Calculated properties

Task: estimate the PBEsol ΔSCF on r2SCAN+rVV10 geometries result for a surface Ru atom (bonded to H and 9 Ru, and to Si of the adsorbate; 0.1 Å above the adsorbate-free surface's top heavy atom; one of 2 alike) beside reacted SiH2Cl2 (split into Cl2Si (on Ru) and 2 × H (on Ru)) on bare (0001)-oriented ruthenium surface (adsorbate coverage of 0.99 per nm²) (remark: its lab check passed, but had no case like this; other products may be lower).
Answer: EB(Ru 3d5/2) (EF = 0, calibrated to one experimental line) 279.63 eV and ΔEB(Ru 3d5/2) relative to the substrate line -0.36 eV